## MoO2I adsorbed on the (110) facet of Mo3Si with Si as the terminating layer
detailed balance with unit sticking on rev-vdW-DF2 results
remark: this method missed its lab check on binding energies
log10 of the thermal desorption rate constant k_des in s⁻¹ at 200 °C: -30.3
log10 of the thermal desorption rate constant k_des in s⁻¹ at 300 °C: -21.7
log10 of the thermal desorption rate constant k_des in s⁻¹ at 400 °C: -15.6

## CH2CO* on Co(0001)
detailed balance with unit sticking on r²SCAN+rVV10//rev-vdW-DF2 results
remark: the same calculation in rev-vdW-DF2 missed its lab check on binding energies
log10 of the thermal desorption rate constant k_des in s⁻¹ at 200 °C: 2.4
log10 of the thermal desorption rate constant k_des in s⁻¹ at 300 °C: 5.0
log10 of the thermal desorption rate constant k_des in s⁻¹ at 400 °C: 6.8

## BHF2* on W(110)
detailed balance with unit sticking on r²SCAN+rVV10//rev-vdW-DF2 results
remark: the same calculation in rev-vdW-DF2 missed its lab check on binding energies
log10 of the thermal desorption rate constant k_des in s⁻¹ at 200 °C: 0.5
log10 of the thermal desorption rate constant k_des in s⁻¹ at 300 °C: 3.3
log10 of the thermal desorption rate constant k_des in s⁻¹ at 400 °C: 5.3

## RhI3 adsorbed on Al/Rh-terminated RhAl(110)
detailed balance with unit sticking on RPBE//rev-vdW-DF2 results
remark: the same calculation in rev-vdW-DF2 missed its lab check on binding energies; some starts fell apart, so it may be short-lived
log10 of the thermal desorption rate constant k_des in s⁻¹ at 200 °C: -27.5
log10 of the thermal desorption rate constant k_des in s⁻¹ at 300 °C: -19.6
log10 of the thermal desorption rate constant k_des in s⁻¹ at 400 °C: -14.1